First-principles data

## Sc$_2$CrPt$_9$ [P4/mmm], neutral Pt-on-Sc antisite (PtSc), 24-site supercell
PBEsol+DMFT results
largest lasting moment of a d shell in the paramagnet: 4.069 μB
largest instantaneous moment of a d shell: 4.196 μB

## SrAl [Cmcm], Cd substitutional on Al (CdAl) (4-fold site), site fraction 1/16
DFT (r2SCAN) results
lattice constant a: 10.03 Å
lattice constant b: 8.140 Å
lattice constant c: 5.899 Å
mean distance from the doped site to its 4 nearest neighbours: 2.920 Å
change in volume per atom: 0.848 %

## HfZrC(11$\bar{2}$0) slab [P3m1], thickness t = 4.9 Å
v2-sregTM results
density of states within about 0.2 eV of the Fermi level: 1.053 states/eV per atom

## ScAgSn [P63mc], In substituting for Sn, 1 in 12
WC results
density of states within about 0.4 eV of the Fermi level: 0.288 states/eV per atom

## In$_4$HgSe$_3$(110) slab [Pmn2$_1$], thickness t = 12.0 Å
HISS results
remark: doubtful: it includes the strain energy of another functional's geometry
surface energy: 0.3 J/m2

## SnGe$_3$S$_2$Se$_2$(11$\bar{2}$0) slab [R3m], thickness t = 5.9 Å
DFT (r2SCAN) results
electron affinity: 4.1 eV

## Cs2RbAg3As2 [R-3m]
DFT (r2SCAN) results
theoretical band gap: 1.7 eV

## ZrAuCu(100) slab [I4mm], thickness t = 3.4 Å
MACE-MPA-0 (machine-learned potential) results
surface energy: 1.6 J/m2

## Sc$_3$Zr [Pmmn]
DFT (LDA) results
volume: 22 Å³/atom

## Mg$_2$Ir$_5$GaB$_2$ [P4/mbm], Au substitutional on Ir (AuIr) (4-fold site), site fraction 1/20
DFT (PBEsol) results
remark: doubtful
density of states within about 0.4 eV of the Fermi level: 0.266 states/eV per atom

## CaTi$_2$WO$_8$(100) slab [C2/m], thickness t = 10.5 Å
HISS results
ionization potential: 8.5 eV

## MgTiTa$_2$O$_8$ [C2], Al substitutional on Ti (AlTi), site fraction 1/4
r2SCAN+D3(BJ) results
remark: doubtful: it includes the strain energy of another functional's geometry
substitution energy: 3.1 eV